{"formula": "monoclinic indium gallium zinc oxide (InGaZnO4)", "sg": "#10", "case": "point defect Ga(i), host with row-type Ga–Zn order, defect in charge state q = +3", "xc": "r2SCAN meta-GGA", "remark": "such values missed their lab check, which had only other elements; metastable, as the same atoms form a lower defect", "Ga 2p initial-state CLS (binding-energy scale, perfect-crystal reference) of one atom at a distance of 1.3 Å from the defect centre [eV]": 1.38, "Zn 2p initial-state CLS (binding-energy scale, perfect-crystal reference) of one atom at a distance of 1.3 Å from the defect centre [eV]": 2.48, "Ga 2p initial-state CLS (binding-energy scale, perfect-crystal reference) of one atom at a distance of 2.8 Å from the defect centre [eV]": 1.11, "Ga 2p initial-state CLS (binding-energy scale, perfect-crystal reference) of one atom at a distance of 2.9 Å from the defect centre [eV]": 0.95, "In 3d initial-state CLS (binding-energy scale, perfect-crystal reference) of one atom at a distance of 3.1 Å from the defect centre [eV]": 1.06, "In 3d initial-state CLS (binding-energy scale, perfect-crystal reference) of one atom at a distance of 3.5 Å from the defect centre [eV]": 1.37}
{"formula": "monoclinic Ga2O3", "case": "point defect Zn(Ga), q = -1, 6-fold coordinated Ga site, host Ga–O bond lengths 1.94–2.07 Å", "xc": "r2SCAN meta-GGA", "remark": "such values missed their lab check, which had only other elements", "initial-state contribution to the Ga 2p XPS binding-energy shift from the pristine crystal, averaged over 2 atoms 3.0 Å from the defect centre [eV]": -0.51, "initial-state contribution to the Ga 2p XPS binding-energy shift from the pristine crystal, averaged over 2 atoms 3.1 Å from the defect centre [eV]": -0.46, "Ga 2p initial-state CLS (binding-energy scale, perfect-crystal reference) of one atom at a distance of 3.2 Å from the defect centre [eV]": -0.36, "initial-state contribution to the Ga 2p XPS binding-energy shift from the pristine crystal, averaged over 4 atoms 3.3 Å from the defect centre [eV]": -0.43}
{"formula": "gallium nitride (GaN)", "case": "(N(i)–N(i)) defect complex, q = +2", "xc": "r2SCAN meta-GGA", "remark": "such values missed their lab check, which had only other elements", "Ga 2p initial-state CLS (binding-energy scale, perfect-crystal reference) of one atom at a distance of 2.1 Å from the defect centre [eV]": 1.49, "Ga 2p initial-state CLS (binding-energy scale, perfect-crystal reference) of one atom at a distance of 2.4 Å from the defect centre [eV]": 1.26, "initial-state contribution to the Ga 2p XPS binding-energy shift from the pristine crystal, averaged over 2 atoms 2.8 Å from the defect centre [eV]": 1.04, "initial-state contribution to the Ga 2p XPS binding-energy shift from the pristine crystal, averaged over 2 atoms 3.2 Å from the defect centre [eV]": 0.96, "Ga 2p initial-state CLS (binding-energy scale, perfect-crystal reference) of one atom at a distance of 3.5 Å from the defect centre [eV]": 1.04}
{"formula": "gallium arsenide (GaAs)", "case": "(Sn(Ga)–V(Ga)) defect complex, q = -2", "xc": "r2SCAN meta-GGA", "remark": "such values missed their lab check, which had only other elements; one k-point can split like atoms by about 0.3 eV", "initial-state contribution to the Ga 2p XPS binding-energy shift from the pristine crystal, averaged over 2 atoms 3.4 Å from the defect centre [eV]": -0.51, "Ga 2p initial-state CLS (binding-energy scale, perfect-crystal reference) of one atom at a distance of 3.5 Å from the defect centre [eV]": -0.56, "initial-state contribution to the Ga 2p XPS binding-energy shift from the pristine crystal, averaged over 2 atoms 4.4 Å from the defect centre [eV]": -0.61, "initial-state contribution to the Ga 2p XPS binding-energy shift from the pristine crystal, averaged over 4 atoms 5.2 Å from the defect centre [eV]": -0.61, "Ga 2p initial-state CLS (binding-energy scale, perfect-crystal reference) of one atom at a distance of 5.8 Å from the defect centre [eV]": -0.58}
{"formula": "CuAu-I ordered In0.5Ga0.5As", "case": "point defect As(i), net charge +1 e, In/Ga ordering on alternate (001) planes, unlike the near-random real alloy", "xc": "r2SCAN meta-GGA", "remark": "such values missed their lab check, which had only other elements; one k-point can split like atoms by about 0.3 eV", "Ga 2p initial-state CLS (binding-energy scale, perfect-crystal reference) of one atom at a distance of 1.1 Å from the defect centre [eV]": 0.14, "In 3d initial-state CLS (binding-energy scale, perfect-crystal reference) of one atom at a distance of 3.7 Å from the defect centre [eV]": 0.35, "initial-state contribution to the In 3d XPS binding-energy shift from the pristine crystal, averaged over 2 atoms 4.1 Å from the defect centre [eV]": 0.41, "Ga 2p initial-state CLS (binding-energy scale, perfect-crystal reference) of one atom at a distance of 4.2 Å from the defect centre [eV]": 0.08, "initial-state In 3d BE shift vs. pristine bulk (one atom at 4.3 Å from the defect center, lower-valued of 2 distinct environments there) [eV]": 0.14, "initial-state ΔEB(In 3d) w.r.t. perfect crystal (one atom at r = 4.3 Å from defect center, higher-valued of 2 site types at this r) [eV]": 0.20}